DFT results

| crystal | system | method | remark | activation energy Ea [eV] | maximum uphill energy along the full pathway through desorption, from any state to any later one [eV] |
|---|---|---|---|---|---|
| amorphous SiO2 with 4.1×10¹⁴ OH/cm² | reaction O-H* + O-Fe(C5H5)* → (O)2Fe* + CpH (later ligand exchange; following O-H* + FeCp2 → O-Fe(C5H5)* + CpH; the grafted Fe is bonded to one O and one OH of the surface), 1.45 nm² surface cell | ωB97M-V//r2SCAN+rVV10 | r2SCAN+rVV10 missed its lab check on barriers; a spin crossing wasn't calculated; a structure isn't fully relaxed; its electronic state is in doubt; may be largely strain; one patch of a glass that a learned potential made; the path was followed in a higher electronic state | 1.99 | 1.99 |